Calculated properties

Calculations on the V-Nb-Fe compound V3NbFe2 in P4/mmm with DFT-r2SCAN (remark: doubtful) yield a transverse speed of sound in a polycrystal of 3.074 km/s and an elastic Debye temperature of 424.2 K.
With DFT-PBEsol, we obtain for neptunium cobalt silicide (NpCo2Si2) in I4/mmm (remark: not the ground state) a transverse speed of sound in a polycrystal of 3.109 km/s and an elastic Debye temperature of 426.3 K.
Calculations on strontium silver silicide (SrAg6Si2) in P4/mmm (fixed CaAg6Si2 cell) with DFT-r2SCAN (remark: doubtful) yield a transverse speed of sound in a polycrystal of 2.262 km/s and an elastic Debye temperature of 286.1 K.
With PET-MAD-S 1.6 (machine-learned potential), we obtain for the Ag-Au-In compound Ag3AuIn8 in Ibam a transverse speed of sound in a polycrystal of 1.228 km/s and an elastic Debye temperature of 146.4 K.
With DFT-r2SCAN, we obtain for SnMgAg2STe3 in Cc a transverse speed of sound in a polycrystal of 1.592 km/s and an elastic Debye temperature of 169.9 K.
Calculations on Cu2CdSnSeTe3 in P1 with MACE-MPA-0 (machine-learned potential) yield a transverse speed of sound in a polycrystal of 1.641 km/s and an elastic Debye temperature of 177.0 K.
Calculations on niobium carbide (NbC) in P63/mmc with HISS yield a transverse speed of sound in a polycrystal of 4.680 km/s and an elastic Debye temperature of 700.0 K. When NbC (NaCl type, Fm-3m) is measured, the Debye temperature is 740 K (from elastic constants).
Calculations on Cd3MgSe3Te in Amm2 with DFT-r2SCAN yield a transverse speed of sound in a polycrystal of 1.738 km/s and an elastic Debye temperature of 187.9 K.